According to r²SCAN+D3(BJ)-ATM, ScZn2SbO6 (space group R3) (+3.6% axial strain in the [0001] direction) has a volume of 11 Å³ per atom.
According to PBEsol, Rh2PtNiAl4 (space group R-3m) has a volume of 13 Å³ per atom.
At the r²SCAN level, Ag2B2TeS2Se (space group C2) (+1.2% equibiaxial strain in (001)) (remark: without LO-TO splitting) shows a highest zone-center phonon frequency of 650 cm⁻¹.
At the GW (G0W0@r²SCAN) level, ScYO3 (space group R-3) shows a calculated smallest direct gap of 6.599 eV.
According to r²SCAN, Cr2InB2 (space group Cmmm) ([010] axis strained by +4.5%, remaining dimensions unchanged) has a calculated band gap of 0.0 eV.
According to PBEsol, BaCa2PBi (space group P4mm) has an elastic constant C33 of 27.34 GPa, an elastic constant C44 of 8.53 GPa, a Poisson's ratio (Hill average) of 0.298, a longitudinal speed of sound in a polycrystal of 3.305 km/s, a transverse speed of sound in a polycrystal of 1.772 km/s and an elastic Debye temperature of 176.6 K.
According to PET-MAD-S 1.6 (machine-learned potential), HfNbSn (space group I4/mmm) has an elastic constant C44 of 47.64 GPa and a Poisson's ratio (Hill average) of 0.387.
According to PBEsol, Pb2GeSSe2 (space group I4mm) has a formation energy of -0.4 eV per atom.
According to r²SCAN+rVV10, Lu2NiZn (space group Amm2) has a volume of 20 Å³ per atom.
According to r²SCAN, La6Sb2AsTe3 (space group C2/m) has a formation energy of -1.8 eV per atom.
At the PBEsol level, BeZnS2 (space group P-4m2) (+3% biaxial strain in the (001) plane) shows a volume of 17 Å³ per atom.
At the r²SCAN+D3(BJ)-ATM level, YCuSe2 (space group Pnma) shows a hole mass (harmonic mean over directions) of 0.493 m_e.
At the PBEsol level, Mg3PtAl3Si2 (space group P-62m) shows a resistivity at 300 K of 11 μΩ cm.
At the r²SCAN level, InAl3P4 (space group P-4m2) (at 0.5 GPa) shows a lowest optical phonon at the zone centre (negative if imaginary) of 81.31 cm⁻¹, a mean lattice thermal conductivity at 300 K of 35.75 W/(m K), a lattice thermal conductivity across the c axis at 300 K of 43.24 W/(m K), a lattice thermal conductivity along the c axis at 300 K of 20.76 W/(m K) and a mean lattice thermal conductivity at 300 K with a single isotope of each element of 35.81 W/(m K).
According to r²SCAN, Ca2Ag3Au (space group R-3m) has a density of 7.639 g/cm³, a mean distance to the nearest neighbour of 2.996 Å, a lattice constant a of 5.651 Å, a lattice constant c of 14.16 Å and a mean distance from the Ag site to its 6 nearest neighbours of 2.840 Å.
According to HISS, CsRbHOCl (space group P1) (remark: doubtful) has a hole mass (harmonic mean over directions) of 2.004 m_e.